Calculated properties

- CsCoSiO4 (space group Pna21): PBE+U ΔHf -2.34 eV atom⁻¹
- ZrSiC2 (space group P63mc), +2.4% biaxial strain in the (0001) plane: DFT (PBEsol) lattice parameter a 3.365 Å, lattice constant c 11.07 Å, calculated density 4.387 g/cm^3, average nearest-neighbor distance ⟨dNN⟩ 1.985 Å, minimum distance from Si to its nearest neighbors 1.897 Å, longest Si bond length in the first coordination shell 2.020 Å
- Li2CaSiO4 (space group I-42m): GW (G0W0@PBE) calculated VBM–CBM gap 7.94 eV
- VCoSi (space group Pnma), -3% (001) biaxial strain: DFT (PBEsol) longest Co bond length in the first coordination shell 2.258 Å, relative change in the (001) interplanar spacing 2.479 %
- Al3Sb2P (space group I-4m2): DFT (PBE) calculated density 3.670 g/cm^3, average nearest-neighbor distance ⟨dNN⟩ 2.564 Å, lattice parameter a 4.240 Å, lattice constant c 17.89 Å, ⟨d⟩ from the P site to its 4 NNs 2.469 Å
- MoReS3Se (space group P3m1), +3% biaxial strain in the (0001) plane: PBE+D3(BJ) lattice parameter a 3.229 Å, lattice constant c 12.06 Å, calculated density 6.976 g/cm^3, average nearest-neighbor distance ⟨dNN⟩ 2.427 Å, minimum distance from S to its nearest neighbors 2.371 Å, longest S bond length in the first coordination shell 2.421 Å
- ordered Hg0.125Mg0.875Te (space group Pm): RPBE mean atomic volume 36.4 Å³/atom
- TiSi2O6 (space group C222): r2SCAN meta-GGA mh* (harmonic average over directions) 2.073 m_0